Computed values

tetragonal TlInTe2 (space group I4/mcm), (101) surface, 10.9 Å film
functional: r²SCAN+rVV10
calculated band gap: 1.11 eV
experiment: bulk TlInTe2 (I4/mcm): band gap = 0.86 eV (indirect)

(100)-oriented IrCoGeSi surface (space group P21), 9.4-Å-thick slab
functional: revPBE
calculated band gap: 0.00 eV